Simulation summary

When a N-for-O substitution adjacent to interstitial H in cuprite (Cu2O) (charge 0, Cs symmetry, local vibrational mode: the 2nd highest of 5, a bend or wag of H across its bond to N) is calculated with DFT-r2SCAN (remark: the structure may be metastable in r2SCAN), the change in harmonic vibrational frequency on ¹⁵N labelling of the ¹⁴N atom of the defect is -0.8 1/cm.